crystal  symmetry  system  method  remark  result
Gd3ScO  Pm-3m  at 6 GPa  HSE06 hybrid DFT  not the ground state  lowest zone-centre optic mode frequency (negative when imaginary) 97.69 1/cm
Cd$_5$ZnSSe$_5$  R3  -  HSE06 hybrid DFT  -  unit-cell edge length a 7.386 Å; c lattice constant 20.85 Å; D$_{calc}$ 5.333 g/cm3; ⟨d$_{NN}$⟩ 2.535 Å; shortest Cd–neighbor distance in the first coordination shell 2.538 Å; distance from Cd to its farthest first-shell neighbor 2.666 Å